Ti3Re8Al (P3m1) (on the lattice of Ti3Mn8Al) was studied in r²SCAN, where its mean distance to the nearest neighbour equals 2.435 Å and its mean distance from the Re site to its first shell of neighbours equals 2.528 Å.
Within SevenNet-0 (machine-learned potential), Ba2Cu4Zn3Ga (P-4m2) is found to have a lowest optical phonon at the zone centre (negative if imaginary) of 11.45 cm⁻¹.
MnI3 (P63/mcm) (spins up-down-up-down) was studied in rev-vdW-DF2+SOC, where its largest spin moment on one atom equals 3.691 μB, its largest orbital moment on one atom, in size equals 0.110 μB and its energy relative to the parallel start equals -5.367 meV per Mn atom.
YSe2 (Immm) was studied in PET-MAD-S 1.6 (machine-learned potential), where its volume equals 26 Å³ per atom.
Within MACE-MPA-0 (machine-learned potential), Ni9AuSn2 (P4/mmm) is found to have a bulk modulus of 168 GPa.
Au4MnTe4 (I-42m) was studied in r2SCAN+rVV10, where its net moment equals 0.5 μB per atom.
Within RS-DDH, C6H6BrN (P21/m) (at 3 GPa) is found to have a calculated smallest direct gap of 5.835 eV.
Within HSE06, YbCuIn5 (P4/mmm) (remark: 4f levels left out) is found to have a calculated band gap of 0.0 eV.
Within AM05, Cd5Cu (P4/mmm) is found to have a volume of 19 Å³ per atom.
Within BEEF-vdW, BS (P63/mmc) is found to have a density of states within about 0.2 eV of the Fermi level of 0.183 states/eV per atom, a mean Fermi velocity of 10.45 10⁵ m/s and an energy relative to the R-3m structure of 1393 meV/atom.
Ce2HfN2S2 (I4/mmm) was studied in PBEsol+SOC, where its net moment equals 0.3 μB per atom.
Within LDA, BiSbSe3 (C2/m) (remark: doubtful: it includes the strain energy of another functional's geometry) is found to have an energy of formation of 0.0 eV per atom.
Within PBEsol, HfAgF6 (Fm-3m) is found to have an energy of formation of -2.7 eV per atom.
LiNbTe2 (P63/mmc) was studied in WC, where its mean electron mass equals 0.48 electron masses.
Sr2Cu3O5 (Immm) (ε_biax = -0.75% in the (001) plane) was studied in PBEsol (remark: doubtful), where its energy relative to the unstrained cell equals 1.036 meV/atom.
Within PBEsol, Ni7Cu2 (P-31m) (pressurized to 12 GPa) is found to have a volume of 10 Å³ per atom.
Within r2SCAN+D4, C16H6S6 (C2/c) is found to have a mean electron mass of 3.04 electron masses.
RuFe2ZnC (P4/mmm) (pressurized to 15 GPa) was studied in PBEsol+DMFT, where its largest lasting moment of a d shell in the paramagnet equals 1.177 μB, its largest instantaneous moment of a d shell equals 1.975 μB and its mass enhancement of the quasiparticles equals 3.121.
Within HSE06, ZrPt2Si2 (I4/mmm) is found to have a calculated band gap of 0.0 eV.
ZrAgSn (P-62m) (lattice fixed to that of ZrAgAl) was studied in PBEsol, where its bulk modulus equals 188 GPa.
Within r2SCAN+D3(BJ), Sn2TeS6 (P-31m) is found to have a mean electron mass of 0.58 electron masses.
Within PBEsol, IrCu2Ni (I4/mmm) (-2.4% (100) biaxial strain, out-of-plane dimension fixed) is found to have a net moment of 0.2 μB per atom.
Ga4Sb4P5As3 (Pmm2) was studied in r²SCAN, where its energy of formation equals 0.0 eV per atom.
Within PBEsol+U, CaNiF6 (R-3) is found to have a calculated smallest direct gap of 2.169 eV.
Within r2SCAN+D3(BJ)-ATM, La3Pt2CuIn3 (P-62m) (under +1.5% shear between [0001] and [1-100]) is found to have a density of states within about 0.2 eV of the Fermi level of 0.567 states/eV per atom, an energy relative to the unstrained cell of 0.816 meV/atom and a shear stress of 0.739 GPa.
RbTlZn2Sb2 (P-3m1) was studied in r²SCAN, where its bulk modulus equals 31 GPa.
Within SevenNet-0 (machine-learned potential), K2NaUI6 (Fm-3m) is found to have a lowest optical phonon at the zone centre (negative if imaginary) of -35.77 cm⁻¹.
Sc6YGaN8 (C2) was studied in PBEsol, where its volume equals 11 Å³ per atom.
RuNi5Si6 (Pmm2) was studied in WC, where its volume equals 12 Å³ per atom.
V2Mn3Al (Cmmm) was studied in r²SCAN (remark: doubtful), where its calculated band gap equals 0.0 eV.
Fe7Sn (I4/mmm) was studied in PBEsol, where its transverse speed of sound in a polycrystal equals 2.989 km/s and its elastic Debye temperature equals 434.2 K.
Gd2YMn4Sn4 (Immm) was studied in PET-OMat-S (machine-learned potential) (remark: not the ground state), where its shear modulus (Hill average) equals 34.59 GPa, its Young's modulus (Hill average) equals 84.83 GPa, its Poisson's ratio (Hill average) equals 0.226, its longitudinal speed of sound in a polycrystal equals 3.623 km/s, its transverse speed of sound in a polycrystal equals 2.155 km/s and its elastic Debye temperature equals 252.6 K.